DFT results

Q: What does r2SCAN give for the hydrogen-vacancy pair (H_i–V_Si) in zircon (ZrSiO4) (charge -3, C1 but nearly Cs symmetry, atom: the defect's H, with 1 O as neighbours)?
A: The H···A distance (A = nearest acceptor faced by O–H, here O) is 2.03 Å, the R(O···O) to the nearest acceptor faced by the O–H group is 2.89 Å and the ∠O–H···O (nearest acceptor faced by O–H) is 144 °.